DFT-HSE06 gives the Os_i defect in silicon (charge +1, spin 1/2, about D2d symmetry, nucleus: Si with 4 Si at 2.33 to 2.36 Å, 4.79 Å from the atom with the most spin, mean of 4 alike) (remark: sensitive to the k-mesh; the isotropic part lacks core polarization) a weakest principal silicon-29 hyperfine coupling of 4.69 MHz, an intermediate-magnitude principal value of the ²⁹Si hyperfine tensor of 4.76 MHz and a largest-magnitude principal value of the ²⁹Si hyperfine tensor of 5.80 MHz.
DFT-HSE06 predicts that the (N_C–O_i) defect complex in 4H-silicon carbide (4H polytype, charge 0, spin 1/2, on the quasi-cubic site of C, about Cs symmetry, nucleus: Si with 1 O at 1.62 Å, 2 C at 1.85 Å and 1 N at 1.95 Å, with the most spin) (remark: this charge is never the stable one; the isotropic part lacks core polarization) has a weakest principal silicon-29 hyperfine coupling of -243 MHz, an intermediate-magnitude principal value of the ²⁹Si hyperfine tensor of -244 MHz and a largest-magnitude principal value of the ²⁹Si hyperfine tensor of -335 MHz.